DFT results

At the WC level, HfVSiGe (Pmm2) shows an electronic DOS in a window of about ±0.4 eV centered on the Fermi energy of 0.779 states/eV per atom. At the rSCAN level, TaInS2 (P-6m2) shows an electronic DOS in a window of about ±0.4 eV centered on the Fermi energy of 0.314 states/eV per atom. At the LDA level, a freestanding sheet of C (carbon) (two stacked monolayers, same orientation, carbon over hollow sites) shows an interlayer binding energy of the bilayer of 0.147 J/m^2. According to SCAN, a freestanding sheet of GeC (germanium carbide) (bilayer, parallel stacking, C over Ge) (remark: doubtful) has a VBM depth below vacuum of 4.74 eV. According to PBEsol, Fe2MnNiB4 (Pm) (superlattice with 1/1 periodicity) has an electronic DOS in a window of about ±0.4 eV centered on the Fermi energy of 0.584 states/eV per atom, a spin polarization near E_F of -37.15 % and a largest single-site spin moment (m_max) of 1.437 Bohr magnetons. According to LDA, Sn2ZrRuO6 (R3m) (remark: doubtful: it includes the strain energy of another functional's geometry) has a ΔE_f of -2.03 eV per atom. According to PET-OMat-S (machine-learned potential), BaSrPt2AsP (P3m1) (1 + 1 superlattice) has an atomic volume of 24.5 Å³ per atom. According to PBE+D3(BJ), a sheet of MoSeTe (two layers, turned 180°, Te over Se) has an interlayer binding energy of the bilayer of 0.371 J/m^2.